Computed values

| compound | space group | system | method | remark | result |
|---|---|---|---|---|---|
| K₃OBr (101) surface | P4/mbm | 10.6 Å thick film | SCAN+rVV10 | doubtful: it includes the strain energy of another functional's geometry | surface energy 0.41 J/m² |
| ScMnRuSi2 | I-4m2 | - | HSEsol | - | magnetic moment 0.58 μB per atom |